Calculated properties

Task: estimate the r2SCAN+rVV10 result for Ca5SnSe6 (C2/m) (at 300 K).
Answer: wavenumber below which modes carry 50% of the heat in a polycrystal with 100 nm grains 67 cm-1 and wavenumber below which modes carry 90% of the heat in a polycrystal with 100 nm grains 140 cm-1

Task: estimate the DFT-r2SCAN result for LiInRh$_{4}$O$_{8}$ (F$\bar{4}$3m) (at a temperature of 300 K).
Answer: wavenumber below which modes carry 50% of the heat in a polycrystal with 100 nm grains 97 cm-1 and wavenumber below which modes carry 90% of the heat in a polycrystal with 100 nm grains 241 cm-1